Computed values

1. BiO2 in C2/c: DFT-PBE crystal density 8.47 g/cc, signed distance to the hull of all other phases (positive above) 28 meV/atom, atomisation energy per atom 3.90 eV per atom
2. RbClO4 (rubidium perchlorate) in I41/amd, no. 141: DFT-r2SCAN crystal density 3.13 g/cc, signed distance to the hull of all other phases (positive above) 46 meV/atom, atomisation energy per atom 2.92 eV per atom [measured: RbClO4 (Pnma): density = 3.01 g/cm³]